| Formula | Symmetry | System | Theory | Work function [eV] |
|---|---|---|---|---|
| BaMg2Au(11-20) | #160 | 7.2-Å-thick slab | AM05 | 1.6 |
| Ru3Ga2Al(010) | #65 | 6.3-Å-thick slab | LDA | 4.9 |
| ZrIrP(10-10) | #189 | 11.0-Å-thick slab | r2SCAN+SOC | 3.2 |
| La3FeGa3Ge2(10-10) | #189 | 12.3-Å-thick slab | r²SCAN | 2.8 |
| HfTaC2(100) | #129 | 9.6-Å-thick slab | r²SCAN | 3.7 |
| V2W7(10-10) | #164 | 3.8-Å-thick slab | r²SCAN | 4.3 |
| CoCu2 | I4/mmm | (001) surface, 5.5 Å film | r²SCAN | 4.7 |
| TaAl6 | - | thin film exposing the (101) face, slab thickness ca. 8 Å, Miller indices {771} in the underlying cubic lattice, Ga substitution at the outermost Al positions | r²SCAN | 4.1 |
| CoPtNi2Si5(11-20) | #156 | 7.5-Å-thick slab | HSE06 | 4.9 |
| IrRhNi2Al4 | - | thin film exposing the (11-20) face, slab thickness ca. 8 Å, Miller indices {110} in the underlying cubic lattice, Ag substitution at the outermost Al positions | r²SCAN | 4.7 |
| Cu2Sb3(10-11) | #167 | 11.2-Å-thick slab | OFR2 | 4.4 |
| HfTiNbSn | - | (110) film, about 12 Å thick | r²SCAN | 4.4 |